Simulation summary

When ordered Mg<sub>0.125</sub>Zn<sub>1.875</sub>NbN<sub>3</sub> in P1 is calculated with r²SCANh, the net magnetic moment is 0.00 μB/atom. We ran r²SCAN+rVV10 on Mn7ZnN2 in P4/mmm and found that its net magnetic moment is 1.15 μB/atom. When Sn<sub>16</sub>MgSr<sub>15</sub>O<sub>48</sub> in I-42m is calculated with HSE, the net magnetic moment is 0.00 μB/atom. When Zr<sub>5</sub>As<sub>2</sub>Te<sub>4</sub> in C2/m is calculated with r²SCAN (remark: the magnetic order is undecided), the net magnetic moment is 0.04 μB/atom. When NaTiTaSi<sub>2</sub>O<sub>12</sub>S in Cc is calculated with r²SCAN, the net magnetic moment is 0.00 μB/atom. When ZnCu<sub>8</sub>Sr<sub>7</sub>O<sub>16</sub> in Fmm2 is calculated with r²SCAN+U, the net magnetic moment is 0.00 μB/atom. We ran r²SCAN on InLi<sub>5</sub>Se<sub>4</sub> in P2<sub>1</sub>/m and found that its net magnetic moment is 0.00 μB/atom. We ran r²SCAN on NaI<sub>3</sub>O<sub>8</sub> in P-4 and found that its net magnetic moment is 0.00 μB/atom. We ran r²SCAN on In<sub>6</sub>PtBa in P4/mmm and found that its net magnetic moment is 0.00 μB/atom. When RbC8 in Fddd is calculated with r²SCAN, the net magnetic moment is 0.00 μB/atom. We ran r²SCAN on Sn<sub>3</sub>AgLa<sub>3</sub> in C2/m and found that its net magnetic moment is 0.00 μB/atom. We ran r²SCAN+rVV10 on Zn<sub>2</sub>SnO<sub>4</sub> (zinc orthostannate) in Pbam and found that its net magnetic moment is 0.00 μB/atom. When PbGeO3 in R-3 is calculated with r²SCAN, the net magnetic moment is 0.00 μB/atom. We ran GGA-PBEsol on Zr9O2N4 in C2/m and found that its net magnetic moment is 0.00 μB/atom. When Co<sub>2</sub>Mg<sub>3</sub>Y<sub>4</sub> in P2/m is calculated with r²SCAN+rVV10, the net magnetic moment is 0.00 μB/atom. When In2GeTe in I-42d is calculated with r²SCAN, the net magnetic moment is 0.00 μB/atom.